DFT results

Crystal  Space group  System  Method  κL along the highest-κ direction at 450 K (r2SCAN, BTE) [W/(m·K)]  Direction-averaged phonon thermal conductivity of the isotopically pure crystal at 450 K from the Boltzmann transport equation with r2SCAN [W/(m·K)]  Four-phonon scattering fraction for heat-carrying modes at 450 K from the Boltzmann transport equation with r2SCAN [%]  Phonon mean-free-path at a normalised accumulated thermal conductivity of 0.5 at 450 K (Peierls–Boltzmann equation, r²SCAN) [nm]  a-axis lattice thermal conductivity at 450 K (r2SCAN, phonon BTE) [W/(m·K)]  Component of the lattice thermal conductivity tensor along b at 450 K (DFT-r2SCAN, BTE) [W/(m·K)]
BeAlAsTe  R3m  temperature: 450  r²SCAN  37.14  37.55  15.8  108.7  37.14  37.14